Within RPBE//rev-vdW-DF2, the Ir(CO)2 adsorbate on the Al/Ir-terminated IrAl(110) facet (remark: the same calculation in rev-vdW-DF2 missed its lab check) is found to have a formation energy (against Ir(s), CH4(g), H2O(g) and H2(g)) of 3.03 eV.
Within rev-vdW-DF2, Mo(110) with adsorbed cyclo-CH2CH2CHCHCH is found to have a net Bader charge on the adsorbate of -0.88 e, a work function change on adsorption (one adsorbate per 1.12 nm²) of -0.59 eV and a highest harmonic wavenumber of the adsorbate of 2936 cm-1.